Compound & Space group & Case & Functional & Remark & Result \\
\hline
Ni4CoFe2 & Imm2 & - & r2SCAN meta-GGA & - & DOS within ~0.2 eV of E_F 0.782 states/eV per atom; spin polarization near the Fermi level -64.53 %; maximum atom-resolved spin moment 3.029 μB \\
Sc2Ir & I4/mcm & - & DFT (PBEsol) & - & DOS within ~0.2 eV of E_F 1.171 states/eV per atom \\
Zn2Co2Ce3 & C2/m & - & SOGGA & - & DOS within ~0.2 eV of E_F 1.634 states/eV per atom \\
AlPtRhRu & F-43m & - & DFT-LDA & - & DOS within ~0.2 eV of E_F 1.428 states/eV per atom; average band velocity magnitude at E_F 2.131 10⁵ m/s \\
niobium & Im-3m & -3% uniaxial strain parallel to [001] & PBEsol+SOC & - & DOS within ~0.2 eV of E_F 1.534 states/eV per atom; average band velocity magnitude at E_F 5.442 10⁵ m/s; ΔE vs. the undeformed cell 7.842 meV per atom; σ (uniaxial, tension positive) -4.408 GPa \\
AlV4B5 & Amm2 & - & r2SCAN meta-GGA & - & DOS within ~0.2 eV of E_F 0.447 states/eV per atom \\
PtUGe & P-62m & - & DFT (PBEsol) & - & DOS within ~0.2 eV of E_F 1.938 states/eV per atom; spin polarization near the Fermi level 67.16 %; maximum atom-resolved spin moment 1.957 μB \\
SnCu3 & P63/mmc & - & DFT-LDA & doubtful & DOS within ~0.2 eV of E_F 0.278 states/eV per atom \\